Simulation summary

We ran r2SCAN+rVV10 on BaZnGeSe4 (Ama2) and found that its electric field gradient V_zz at Ba is 5.58 ×10²¹ V/m², its asymmetry parameter η of the Ba EFG tensor is 0.39, its size of the Ba NMR quadrupolar coupling C_Q is 31.8 MHz, its highest zero-field quadrupole resonance frequency of the Ba nuclei is 16.3 MHz, its electric field gradient V_zz at Zn is -1.58 ×10²¹ V/m² and its asymmetry parameter η of the Zn EFG tensor is 0.38.
We ran r2SCAN meta-GGA on Au5GaSb (P4/mmm) and found that its electric field gradient V_zz at Ga is 0.37 ×10²¹ V/m², its asymmetry parameter η of the Ga EFG tensor is 0.00, its size of the Ga NMR quadrupolar coupling C_Q is 1.52 MHz, its highest zero-field quadrupole resonance frequency of the Ga nuclei is 0.759 MHz, its electric field gradient V_zz at Sb is 11.1 ×10²¹ V/m² and its asymmetry parameter η of the Sb EFG tensor is 0.00.
When Sr2InAl3 (Cm) is calculated with r2SCAN meta-GGA, the electric field gradient V_zz at In is 3.60 ×10²¹ V/m², the asymmetry parameter η of the In EFG tensor is 0.38, the size of the In NMR quadrupolar coupling C_Q is 67.2 MHz and the highest zero-field quadrupole resonance frequency of the In nuclei is 11.1 MHz.
We ran r2SCAN meta-GGA on Ag12GaAl6 (R-3) and found that its electric field gradient V_zz at Ga is -1.50 ×10²¹ V/m², its asymmetry parameter η of the Ga EFG tensor is 0.00, its size of the Ga NMR quadrupolar coupling C_Q is 6.22 MHz, its highest zero-field quadrupole resonance frequency of the Ga nuclei is 3.11 MHz, its electric field gradient V_zz at Al is 0.25 ×10²¹ V/m² and its asymmetry parameter η of the Al EFG tensor is 0.92.
When PdPt6Ag (Amm2) is calculated with r2SCAN meta-GGA, the electric field gradient V_zz at Pd is -3.39 ×10²¹ V/m², the asymmetry parameter η of the Pd EFG tensor is 0.87, the size of the Pd NMR quadrupolar coupling C_Q is 54.1 MHz, the highest zero-field quadrupole resonance frequency of the Pd nuclei is 14.6 MHz, the electric field gradient V_zz at Ag is 2.65 ×10²¹ V/m² and the asymmetry parameter η of the Ag EFG tensor is 0.04.
We ran r2SCAN meta-GGA on BaBi6O4(AsO4)4 (P-1) and found that its electric field gradient V_zz at Ba is 8.14 ×10²¹ V/m², its asymmetry parameter η of the Ba EFG tensor is 0.64, its size of the Ba NMR quadrupolar coupling C_Q is 46.5 MHz and its highest zero-field quadrupole resonance frequency of the Ba nuclei is 24.7 MHz.
When MgRuNbO6 (P4_2nm) is calculated with r2SCAN meta-GGA, the electric field gradient V_zz at Mg is 0.39 ×10²¹ V/m², the asymmetry parameter η of the Mg EFG tensor is 0.75, the size of the Mg NMR quadrupolar coupling C_Q is 1.89 MHz, the highest zero-field quadrupole resonance frequency of the Mg nuclei is 0.521 MHz, the electric field gradient V_zz at Ru is 1.53 ×10²¹ V/m² and the asymmetry parameter η of the Ru EFG tensor is 0.76.
We ran r2SCAN meta-GGA on Y7SiSe5 (Cmcm) and found that its electric field gradient V_zz at Si is 2.81 ×10²¹ V/m² and its asymmetry parameter η of the Si EFG tensor is 0.95.
We ran r2SCAN meta-GGA on Sr2Pd3GeSb4 (P-4m2) and found that its electric field gradient V_zz at Sr is -1.36 ×10²¹ V/m², its asymmetry parameter η of the Sr EFG tensor is 0.22, its size of the Sr NMR quadrupolar coupling C_Q is 10.0 MHz, its highest zero-field quadrupole resonance frequency of the Sr nuclei is 1.66 MHz, its electric field gradient V_zz at Ge is -10.3 ×10²¹ V/m² and its asymmetry parameter η of the Ge EFG tensor is 0.00.
We ran r2SCAN+U on Ba2CoTeO6 (Fm-3m) and found that its electric field gradient V_zz at Ba is 0.34 ×10²¹ V/m², its asymmetry parameter η of the Ba EFG tensor is 0.06, its size of the Ba NMR quadrupolar coupling C_Q is 1.96 MHz, its highest zero-field quadrupole resonance frequency of the Ba nuclei is 0.979 MHz, its electric field gradient V_zz at Co is 7.92 ×10²¹ V/m² and its asymmetry parameter η of the Co EFG tensor is 0.01.
We ran r2SCAN meta-GGA on Li8LuO6 (R-3) and found that its electric field gradient V_zz at Lu is -6.44 ×10²¹ V/m², its asymmetry parameter η of the Lu EFG tensor is 0.00, its size of the Lu NMR quadrupolar coupling C_Q is 543 MHz, its highest zero-field quadrupole resonance frequency of the Lu nuclei is 116 MHz, its electric field gradient V_zz at O is 0.68 ×10²¹ V/m² and its asymmetry parameter η of the O EFG tensor is 0.90.
We ran r2SCAN meta-GGA on Sc2SeS (P6_3/mmc) and found that its electric field gradient V_zz at S is -0.15 ×10²¹ V/m², its asymmetry parameter η of the S EFG tensor is 0.00, its size of the S NMR quadrupolar coupling C_Q is 0.256 MHz and its highest zero-field quadrupole resonance frequency of the S nuclei is 0.128 MHz.
We ran r2SCAN+rVV10 on Ag2CdGeTe3Se (Cm) and found that its electric field gradient V_zz at Ag is -3.55 ×10²¹ V/m², its asymmetry parameter η of the Ag EFG tensor is 0.52, its electric field gradient V_zz at Cd is 5.28 ×10²¹ V/m², its asymmetry parameter η of the Cd EFG tensor is 0.09, its electric field gradient V_zz at Ge is -0.71 ×10²¹ V/m² and its asymmetry parameter η of the Ge EFG tensor is 0.35.
We ran r2SCAN+U on GdBi3Cr4O12 (Pm) and found that its electric field gradient V_zz at Gd is -11.5 ×10²¹ V/m², its asymmetry parameter η of the Gd EFG tensor is 0.46, its size of the Gd NMR quadrupolar coupling C_Q is 352 MHz and its highest zero-field quadrupole resonance frequency of the Gd nuclei is 182 MHz.
When SrPtAs (P6_3/mmc) is calculated with r2SCAN meta-GGA, the electric field gradient V_zz at Sr is -2.40 ×10²¹ V/m², the asymmetry parameter η of the Sr EFG tensor is 0.00, the size of the Sr NMR quadrupolar coupling C_Q is 17.7 MHz, the highest zero-field quadrupole resonance frequency of the Sr nuclei is 2.95 MHz, the electric field gradient V_zz at As is -9.71 ×10²¹ V/m² and the asymmetry parameter η of the As EFG tensor is 0.00.
We ran r2SCAN+rVV10 on LaInBr4 (R-3m) and found that its electric field gradient V_zz at La is -11.3 ×10²¹ V/m², its asymmetry parameter η of the La EFG tensor is 0.00, its size of the La NMR quadrupolar coupling C_Q is 56.4 MHz, its highest zero-field quadrupole resonance frequency of the La nuclei is 12.1 MHz, its electric field gradient V_zz at In is 1.75 ×10²¹ V/m² and its asymmetry parameter η of the In EFG tensor is 0.00.
When Ti5VNi4 (Pmma) is calculated with r2SCAN meta-GGA, the electric field gradient V_zz at V is 3.14 ×10²¹ V/m², the asymmetry parameter η of the V EFG tensor is 0.83, the size of the V NMR quadrupolar coupling C_Q is 3.95 MHz and the highest zero-field quadrupole resonance frequency of the V nuclei is 0.784 MHz.
We ran r2SCAN meta-GGA on CeY2Cu2Al7 (R-3m) and found that its electric field gradient V_zz at Y is 0.33 ×10²¹ V/m², its asymmetry parameter η of the Y EFG tensor is 0.00, its electric field gradient V_zz at Cu is -0.56 ×10²¹ V/m², its asymmetry parameter η of the Cu EFG tensor is 0.00, its size of the Cu NMR quadrupolar coupling C_Q is 2.96 MHz and its highest zero-field quadrupole resonance frequency of the Cu nuclei is 1.48 MHz.
When SrCuAuGe2 (I-4m2) is calculated with r2SCAN meta-GGA, the electric field gradient V_zz at Sr is 0.14 ×10²¹ V/m², the asymmetry parameter η of the Sr EFG tensor is 0.00, the size of the Sr NMR quadrupolar coupling C_Q is 1.06 MHz, the highest zero-field quadrupole resonance frequency of the Sr nuclei is 0.177 MHz, the electric field gradient V_zz at Cu is -0.22 ×10²¹ V/m² and the asymmetry parameter η of the Cu EFG tensor is 0.00.
When HoCo3Cu2 (P6/mmm) is calculated with r2SCAN meta-GGA, the electric field gradient V_zz at Co is 4.97 ×10²¹ V/m², the asymmetry parameter η of the Co EFG tensor is 0.42, the size of the Co NMR quadrupolar coupling C_Q is 50.5 MHz, the highest zero-field quadrupole resonance frequency of the Co nuclei is 10.6 MHz, the electric field gradient V_zz at Cu is -5.85 ×10²¹ V/m² and the asymmetry parameter η of the Cu EFG tensor is 0.00.
We ran r2SCAN meta-GGA on LaY3Ni8 (R3m) and found that its electric field gradient V_zz at La is -0.72 ×10²¹ V/m², its asymmetry parameter η of the La EFG tensor is 0.00, its size of the La NMR quadrupolar coupling C_Q is 3.59 MHz and its highest zero-field quadrupole resonance frequency of the La nuclei is 0.770 MHz.
When SrMoF7 (P21) is calculated with r2SCAN+U, the electric field gradient V_zz at Sr is 1.83 ×10²¹ V/m², the asymmetry parameter η of the Sr EFG tensor is 0.74, the size of the Sr NMR quadrupolar coupling C_Q is 13.5 MHz, the highest zero-field quadrupole resonance frequency of the Sr nuclei is 2.14 MHz, the electric field gradient V_zz at Mo is 18.5 ×10²¹ V/m² and the asymmetry parameter η of the Mo EFG tensor is 0.61.
We ran r2SCAN meta-GGA on BaLa2IrO6(O2) (P2/m) and found that its electric field gradient V_zz at Ba is 5.00 ×10²¹ V/m², its asymmetry parameter η of the Ba EFG tensor is 0.45, its size of the Ba NMR quadrupolar coupling C_Q is 28.5 MHz, its highest zero-field quadrupole resonance frequency of the Ba nuclei is 14.7 MHz, its electric field gradient V_zz at La is -7.38 ×10²¹ V/m² and its asymmetry parameter η of the La EFG tensor is 0.56.
We ran r2SCAN+rVV10 on In3SnBr5 (P2_12_12_1) and found that its electric field gradient V_zz at Sn is -4.22 ×10²¹ V/m² and its asymmetry parameter η of the Sn EFG tensor is 0.64.
When Ag5SnSe5 (C2/m) is calculated with r2SCAN meta-GGA, the electric field gradient V_zz at Sn is -7.19 ×10²¹ V/m² and the asymmetry parameter η of the Sn EFG tensor is 0.87.
When RbNaMg2P2 (P4mm) is calculated with r2SCAN+rVV10, the electric field gradient V_zz at Rb is -1.47 ×10²¹ V/m², the asymmetry parameter η of the Rb EFG tensor is 0.00, the size of the Rb NMR quadrupolar coupling C_Q is 4.75 MHz, the highest zero-field quadrupole resonance frequency of the Rb nuclei is 2.37 MHz, the electric field gradient V_zz at Na is 0.97 ×10²¹ V/m² and the asymmetry parameter η of the Na EFG tensor is 0.00.
When ScRhIrGa (Pmmm) is calculated with r2SCAN meta-GGA, the electric field gradient V_zz at Ga is 2.53 ×10²¹ V/m², the asymmetry parameter η of the Ga EFG tensor is 0.72, the size of the Ga NMR quadrupolar coupling C_Q is 10.5 MHz and the highest zero-field quadrupole resonance frequency of the Ga nuclei is 5.67 MHz.
When BaAgNbSe4 (P2_1/m) is calculated with r2SCAN+rVV10, the electric field gradient V_zz at Ag is -7.04 ×10²¹ V/m², the asymmetry parameter η of the Ag EFG tensor is 0.48, the electric field gradient V_zz at Ba is -6.61 ×10²¹ V/m², the asymmetry parameter η of the Ba EFG tensor is 0.54, the size of the Ba NMR quadrupolar coupling C_Q is 37.7 MHz and the highest zero-field quadrupole resonance frequency of the Ba nuclei is 19.8 MHz.
When LaCoSb (Cmcm) is calculated with r2SCAN meta-GGA, the electric field gradient V_zz at La is 4.27 ×10²¹ V/m², the asymmetry parameter η of the La EFG tensor is 0.75, the size of the La NMR quadrupolar coupling C_Q is 21.3 MHz, the highest zero-field quadrupole resonance frequency of the La nuclei is 4.29 MHz, the electric field gradient V_zz at Co is 5.33 ×10²¹ V/m² and the asymmetry parameter η of the Co EFG tensor is 0.39.
We ran r2SCAN+rVV10 on La2IrS (R-3m) and found that its electric field gradient V_zz at La is -3.57 ×10²¹ V/m², its asymmetry parameter η of the La EFG tensor is 0.00, its size of the La NMR quadrupolar coupling C_Q is 17.8 MHz, its highest zero-field quadrupole resonance frequency of the La nuclei is 3.81 MHz, its electric field gradient V_zz at S is -0.08 ×10²¹ V/m² and its asymmetry parameter η of the S EFG tensor is 0.00.
When NdPS (Pnma) is calculated with r2SCAN meta-GGA, the electric field gradient V_zz at P is -11.1 ×10²¹ V/m² and the asymmetry parameter η of the P EFG tensor is 0.66.
We ran r2SCAN+rVV10 on SnGe2Se6 (C2/c) and found that its electric field gradient V_zz at Sn is -4.17 ×10²¹ V/m², its asymmetry parameter η of the Sn EFG tensor is 0.57, its electric field gradient V_zz at Ge is -2.69 ×10²¹ V/m², its asymmetry parameter η of the Ge EFG tensor is 0.91, its size of the Ge NMR quadrupolar coupling C_Q is 12.8 MHz and its highest zero-field quadrupole resonance frequency of the Ge nuclei is 1.98 MHz.